With LDA, we obtain for a 0°-aligned MoS₂ bilayer undergoing interlayer slip from AbA-BcB to AbA-CaC stacking (biaxial strain of -2%, stacking sequence read from the bottom up, capital letters denote anions) (remark: not checked against measurements) a lattice parameter fixed to that of the isolated monolayer at the same strain of 3.058 Å, a change in the electrostatic potential step (top vacuum minus bottom vacuum) of 148.4 mV, a half the magnitude of the change in 2D out-of-plane polarization on switching of 0.657 pC/m, a sliding energy barrier of 17.70 meV per unit cell, an interlayer slip barrier per unit interface area of 2.186 meV/Å² and a maximum interlayer shear stress of 636 MPa.
With rev-vdW-DF2, we obtain for a 5-layer stack of WS2 in AbA CaC AbA BcB CaC stacking (site order: bottom to top, uppercase = anion) (remark: not checked against measurements) a lattice constant (fixed at the monolayer value) of 3.170 Å, an interlayer binding energy per interface of 22.54 meV/Å², an electrostatic potential difference (vacuum above minus vacuum below) of -122.3 mV and a 2D sheet polarization normal to the plane (positive toward the top) of -1.083 pC/m.
Calculations on a 5-layer stack of BN in Ab Ca Bc Ca Ab stacking (site order: bottom to top, uppercase = anion) with rev-vdW-DF2 (remark: not checked against measurements) yield a lattice constant (fixed at the monolayer value) of 2.509 Å, an interlayer binding energy per interface of 21.32 meV/Å², an electrostatic potential difference (vacuum above minus vacuum below) of 0.0 mV and a 2D sheet polarization normal to the plane (positive toward the top) of 0.000 pC/m.
With optB86b-vdW, we obtain for a 4-layer stack of H-MoTe2 in AbA BcB CaC AcA stacking (site order: bottom to top, uppercase = anion) (remark: not checked against measurements) a lattice constant (fixed at the monolayer value) of 3.518 Å, an interlayer binding energy per interface of 25.31 meV/Å², an electrostatic potential difference (vacuum above minus vacuum below) of -114.3 mV and a 2D sheet polarization normal to the plane (positive toward the top) of -1.012 pC/m.
With optB86b-vdW, we obtain for a 4-layer stack of InSe in AbbA CaaC AccA CbbC stacking (site order: bottom to top, uppercase = anion) (remark: not checked against measurements) a lattice constant (fixed at the monolayer value) of 4.022 Å, an interlayer binding energy per interface of 18.72 meV/Å², an electrostatic potential difference (vacuum above minus vacuum below) of 0.0 mV and a 2D sheet polarization normal to the plane (positive toward the top) of 0.000 pC/m.
Calculations on a 5-layer stack of WSe2 in AbA BaB CbC BaB AbA stacking (sites lettered from the bottom, anions in capitals) with LDA (remark: not checked against measurements) yield a lattice constant (fixed at the monolayer value) of 3.252 Å, an electrostatic potential difference (vacuum above minus vacuum below) of 0.0 mV and a 2D sheet polarization normal to the plane (positive toward the top) of 0.000 pC/m.
With r2SCAN+rVV10, we obtain for a van der Waals stack of 4 MoSe₂ monolayers arranged as AbA/BcB/CbC/BcB (site order: bottom to top, uppercase = anion) a lattice constant (fixed at the monolayer value) of 3.302 Å.
With rev-vdW-DF2, we obtain for monolayer WS₂ sandwiched between two MoS₂ monolayers in AbA BcB AbA registry (bottom-up stacking notation, uppercase anions, strained into a commensurate 1×1 cell) (remark: not checked against measurements) a unit cell length a of 3.166 Å, an interlayer binding energy per interface of 22.41 meV/Å², an electrostatic potential difference (vacuum above minus vacuum below) of 0.0 mV and a 2D sheet polarization normal to the plane (positive toward the top) of 0.000 pC/m.